First-principles data

ruthenium aluminide in Pm-3m, step running along the [1-10] direction on the (110) facet, unreconstructed single-layer step, vicinal (4 4 -1) surface, terrace width 11.9 Å, second most stable edge termination in PBEsol at mid-range chemical potentials, lowest-coordinated atom Ru (CN 7), deficit of 0.5 Al atoms per period relative to bulk and terraces, averaged over Al atoms with CN 10 (cutoff 3.09 Å) by DFT-PBEsol → outward displacement from the bulk position normal to the vicinal surface -0.02 Å, average change from bulk in the lengths of bonds to neighboring atoms -0.6 %